formula; symmetry; system; theory; remark; result
V₃Mn₄Ga; Pmmm; -; MACE-MPA-0 (machine-learned potential); -; formation energy per atom -0.3 eV/atom
C₁₀H₈N₂S₂; P2₁/c; at 1 GPa; GW (G0W0 from r2SCAN); -; theoretical band-gap energy 4.6 eV
Sc₂Rh₄ZnPb; R3̄m; -; r2SCAN+rVV10; -; cell volume per atom 16 Å³ per atom
EuAgTeF; P4/nmm; +3% uniaxial strain along [110], other dimensions held; MACE-MPA-0 (machine-learned potential); -; "energy relative to the unstrained structure 4.932 meV/atom; uniaxial stress (tension positive) 2.162 GPa"
NbCoCu₄; F4̄3m; +3% biaxial strain in the (001) plane; r2SCAN+rVV10; doubtful: the average over energy may be far from the value at the Fermi level itself, and can even change the other way; density of states within about 0.2 eV of the Fermi energy 0.376 states/eV per atom
KHF2; C2/m; on the lattice of TlHF2; SevenNet-0 (machine-learned potential); -; "shear modulus (VRH average) 6.62 GPa; Young's modulus (Voigt–Reuss–Hill average) 16.25 GPa; elastic modulus C11 19.13 GPa; elastic modulus C12 3.39 GPa; elastic modulus C13 4.95 GPa; elastic modulus C33 25.67 GPa"
Cs₃SbO₄; Imm2; -; DFT (r2SCAN); doubtful; hole eff. mass (directional harmonic avg.) 4.239 m_0
Co₂Au₂CuSb; P6̄m2; -; rMGGAC; doubtful: the run may have ended in a false, metastable or unconverged electronic or spin state; total magnetic moment per atom 0.3 μB per atom
Ag₂Se₃; Immm; -; hybrid DFT (HSE06); -; density of states within about 0.2 eV of the Fermi energy 0.214 states/eV per atom
AuIn₄; I4₁/a; -; SCAN+rVV10; -; density of states within about 0.2 eV of the Fermi energy 0.388 states/eV per atom
MgHfRh₄Zn₂; P4/mmm; P4/mmm order with 33% unlike pairs; MACE-MPA-0 (machine-learned potential); -; energy relative to the P4/mmm ordering with 100% unlike pairs -4.344 meV/atom
CaFeCl₅; C2/c; -; DFT-PBEsol; "not the ground state; doubtful: the gap is so narrow that the bands may be inverted"; effective mass of electrons 1.42 m_0
Ir5Ag; P4/mmm; -; LAK; -; density of states within about 0.2 eV of the Fermi energy 0.844 states/eV per atom
NbW₃Se₇Te; P3m1; -; r2SCAN+D3(BJ); -; "elastic modulus C33 53.86 GPa; elastic modulus C44 15.13 GPa; ν_VRH 0.241"
KRbCd2Sb2Cl12; C2; on the lattice of KRbCd2Ir2Cl12; DFT-PBEsol; doubtful; hole eff. mass (directional harmonic avg.) 3.684 m_0
Zr₂NiAu₃; P4mm; -; MACE-MPA-0 (machine-learned potential); -; "shear modulus (VRH average) 37.53 GPa; Young's modulus (Voigt–Reuss–Hill average) 104.1 GPa; elastic modulus C11 161.5 GPa; elastic modulus C12 150.1 GPa; elastic modulus C13 126.3 GPa; elastic modulus C33 277.6 GPa"
ordered GaP₀.₂As₀.₈; Imm2; +1.5% biaxial strain in the (001) plane; PET-OMat-S (machine-learned potential); -; cell volume per atom 24 Å³ per atom
La₂YIn₃Te₆; C2/m; -; hybrid DFT (HSE06); doubtful: it includes the strain energy of another functional's geometry; formation energy per atom -1.2 eV/atom
PbGe3O8; C2/m; -; DFT (r2SCAN); -; cell volume per atom 10 Å³ per atom
tetragonal SrZrO₃; -; at 12 GPa; DFT (r2SCAN); -; relative volume variation -6.491 %
Cd2CrAlO5; Ima2; -; PBE+U; -; largest on-site spin moment 2.910 Bohr magnetons
InGa4P4Sb; Imm2; -; hybrid DFT (HSE06); -; theoretical direct band gap 0.909 eV
UPdZn; P6̄2m; -; optB88-vdW+SOC; not the ground state; total magnetic moment per atom 0.7 μB per atom
TiFe₄Ir; F4̄3m; +1.2% uniaxial strain along [001]; PBEsol+DMFT; -; "largest long-lived d-shell local moment in the paramagnetic state 1.137 Bohr magnetons; largest instantaneous d-shell moment m_inst 2.061 Bohr magnetons; quasiparticle mass renormalisation 2.564"
Ti4RuAu; P4/mmm; -; AM05; -; density of states within about 0.2 eV of the Fermi energy 0.611 states/eV per atom
Ti₄PdPtNi₂Si₄; Pm; on the lattice of Hf4PdPtNi2Si4; TPSS; -; theoretical band-gap energy 0.6 eV
AgC₆F₅; Cmcm; -; rev-vdW-DF2; -; effective mass of electrons 1.44 m_0
CsBrCl2; P63/mmc; +2% biaxial strain in the (0001) plane; TASK; doubtful; hole eff. mass (directional harmonic avg.) 2.866 m_0
BeHg₃Te₄; P4̄m2; -; SevenNet-0 (machine-learned potential); -; formation energy per atom -0.2 eV/atom
Ta₂TiSiC₄; P3m1; -2% biaxial strain in the (10-10) plane; DFT (r2SCAN); -; "unit-cell edge length c 10.55 angstrom; ρ 7.996 g cm⁻³; nearest-neighbor distance averaged over all atoms 1.979 angstrom; d_min(Si–first shell) 1.878 angstrom; maximum first-shell bond length around silicon 2.003 angstrom; out-of-plane strain normal to (101̄0) 1.969 %"
chrysene (C₁₈H₁₂); -; at 1.5 GPa; SCAN+rVV10; -; effective mass of electrons 1.09 m_0
C₂₈H₁₄O₆; P2₁/c; at 8 GPa; r2SCANh; -; theoretical band-gap energy 0.9 eV